DFT results

Within r²SCAN, La4Ru3 (space group C2/m) is found to have a shear modulus of 12 GPa and a Young's modulus E of 35 GPa.